DFT results

AlBi2FeO6 (R3) was studied in PBE0, where its net spin moment equals 0.5 μB/atom.
Within SCAN, CuAlCr4S8 (F-43m) (at 4 GPa) is found to have a net spin moment of 0.9 μB/atom.
potassium iron selenide (KFeSe<sub>2</sub>) (C2/c, No. 15) (biaxial ε<sub>∥</sub> = +1.5%, (001) plane) was studied in DFT (PBEsol), where its net spin moment equals 0.0 μB/atom.
Within revPBE, a sheet of Fe<sub>2</sub>OTe (remark: doubtful: the cells may differ in a second way, such as a distortion that only some of them made, so their differences needn't come from the stated change) is found to have a net spin moment of 1.4 μB/atom.